{"compound": "[Mn(C6H4O2)(H2O)4] in aqueous solution", "system": "octahedral, sextet, ligand bound by 2 phenolic O; ligand, in any protonation state: catecholate", "method": "ωB97M-V/SMD//B3LYP-D4 with no outer waters", "Wiberg bond order from Mn to the ligand's phenolic O": 0.24, "lowest Mn–H2O bond order (Wiberg)": 0.12, "greatest Mn–Ow Wiberg index among the water ligands": 0.13}